Within rev-vdW-DF2, (CH3)3CNH2* dissociation to CH3C(CH2)(CH3)NH2* and H* on the Mo(110) surface with 2.3 preadsorbed EtCp ligands per nm² (in-plane cell area 1.75 nm²) (remark: this method missed its lab check on clean surfaces' barriers; the clean surface's cell may differ in width) is found to have an energy of the transition state less that on the clean surface, both relative to the gas of 0.73 eV.

Ti(C6H6)2* → Ti(C6H6)* + C6H6* on C54-TiSi2(111) (Si-terminated) with 8.8 Cl/nm² preadsorbed (in-plane cell area 1.82 nm²) was studied in optB88-vdW//rev-vdW-DF2 (remark: the same calculation in rev-vdW-DF2 missed its lab check on clean surfaces' barriers; the layer has a lower arrangement that the search missed; the barrier may be far too high, as the path may not begin at the reactant's lowest pose; the surface itself rearranges; the layer rearranges into a higher form than its reference, and a lower one may exist; may include a further rebuilding of the surface; DFT didn't follow the whole path; it binds differently on the clean surface; the clean surface's value is doubtful), where its energy of the transition state less that on the clean surface, both relative to the gas equals -1.05 eV.

the reaction Ir(acac)3* → Ir(acac)2* + acac* on Ir(211) precovered with 1.1 acac per nm² (1.82 nm² cell, acac: acetylacetonate) was studied in rev-vdW-DF2 (remark: this method missed its lab check on clean surfaces' barriers; DFT didn't follow the whole path; the clean surface's value is doubtful; it binds differently on the clean surface), where its energy of the transition state less that on the clean surface, both relative to the gas equals 0.59 eV.

Within rev-vdW-DF2, the reaction Ru(dmpd)2* + O* → Ru(CH3C(CH)CHC(CH2)CH3)(dmpd)* + OH* on Ru(0001) precovered with 5.0 O per nm² (1.59 nm² cell, dmpd: 2,4-dimethylpentadienyl) (remark: this method missed its lab check on clean surfaces' barriers; the clean surface's cell may differ in width) is found to have an energy of the transition state less that on the clean surface, both relative to the gas of 0.40 eV.

Within r²SCAN+rVV10//rev-vdW-DF2, the reaction SiH3N(CH3)2* → SiH2N(CH3)2* + H* on Si-terminated PtSi(011) (axes b < a < c) precovered with 3.8 CH2CHCH2 per nm² (1.58 nm² cell) (remark: the same calculation in rev-vdW-DF2 missed its lab check on clean surfaces' barriers; it binds differently on the clean surface) is found to have an energy of the transition state less that on the clean surface, both relative to the gas of 1.11 eV.

the reaction Rh(acac)(cod)* → Rh(cod)* + acac* on Rh(111) precovered with 23.5 B per nm² (1.57 nm² cell, acac: acetylacetonate, cod: 1,5-cyclooctadiene) was studied in rev-vdW-DF2 (remark: this method missed its lab check on clean surfaces' barriers; the layer has a lower arrangement that the search missed; the barrier may be far too high, as the path may not begin at the reactant's lowest pose; the saddle has no imaginary mode on a rigid slab; the surface itself rearranges; the search may have missed a lower arrangement of the layer; DFT didn't follow the whole path; the saddle is mainly another motion than the bond's breaking; it binds differently on the clean surface; the clean surface's value is doubtful), where its energy of the transition state less that on the clean surface, both relative to the gas equals 0.17 eV.

Within rev-vdW-DF2, the decomposition of adsorbed CO2 to adsorbed CO and adsorbed O on silicon-terminated tetragonal MoSi2(112) with 7.3 preadsorbed oxygen atoms per square nanometer (in-plane cell area 1.24 nm²) (remark: this method missed its lab check on clean surfaces' barriers; the layer has a lower arrangement that the search missed; the surface itself rearranges; counts from the reactant's rearranged layer; the top may be too high, as its layer is in a higher form than the reactant's; may include a further rebuilding of the surface; only an estimate, as no saddle converged) is found to have an energy of the transition state less that on the clean surface, both relative to the gas of 0.32 eV.

the reaction WOF4* → WOF3* + F* on Si-terminated tetragonal WSi2(112) precovered with 14.5 Si per nm² (1.24 nm² cell) was studied in r²SCAN+rVV10//rev-vdW-DF2 (remark: the same calculation in rev-vdW-DF2 missed its lab check on clean surfaces' barriers; the search may have missed a lower arrangement of the layer; the clean surface's value is doubtful; it binds differently on the clean surface), where its energy of the transition state less that on the clean surface, both relative to the gas equals 0.40 eV.

Within optB88-vdW//rev-vdW-DF2, the reaction Ni(CH2CHCH2)(Cp)* → Ni(CH2CHCH)(Cp)* + H* on Ni/Si-terminated NiSi(111) precovered with 1.7 CH2CHCH2 per nm² (in-plane cell area 1.16 nm²) (remark: the same calculation in rev-vdW-DF2 missed its lab check on clean surfaces' barriers; the clean surface was searched harder than the layer; it binds differently on the clean surface) is found to have an energy of the transition state less that on the clean surface, both relative to the gas of -0.15 eV.

Within rev-vdW-DF2, the reaction Cu(hfac)(cod)* → Cu(CF3C(O)CC(CF3)O)(cod)* + H* on Al-terminated θ-CuAl2(001) precovered with 13.7 H per nm² (1.83 nm² cell, cod: 1,5-cyclooctadiene, hfac: hexafluoroacetylacetonate) (remark: this method missed its lab check on clean surfaces' barriers; the surface itself rearranges; the layer rearranges into a higher form than its reference, and a lower one may exist; may include a further rebuilding of the surface; the clean surface was searched harder than the layer; it binds differently on the clean surface) is found to have an energy of the transition state less that on the clean surface, both relative to the gas of 1.02 eV.

the reaction H2* → 2 H* on Al/Ni-terminated NiAl(110) precovered with 8.5 CH3 per nm² (in-plane cell area 0.94 nm²) was studied in r²SCAN+rVV10//rev-vdW-DF2 (remark: the same calculation in rev-vdW-DF2 missed its lab check on clean surfaces' barriers; DFT didn't follow the whole path; it binds differently on the clean surface), where its energy of the transition state less that on the clean surface, both relative to the gas equals 0.87 eV.

Within r²SCAN+rVV10//rev-vdW-DF2, the reaction Sc(Me-amd)Cp2* → Sc(CH3NC(CH3)NCH2)Cp2* + H* on Al/Sc-terminated Al3Sc(111) precovered with 10.3 Sc per nm² (2.03 nm² cell, Me-amd: N,N'-dimethylacetamidinate) (remark: the same calculation in rev-vdW-DF2 missed its lab check on clean surfaces' barriers; the clean surface was searched harder than the layer; it binds differently on the clean surface; further bonds break past the saddle) is found to have an energy of the transition state less that on the clean surface, both relative to the gas of -4.20 eV.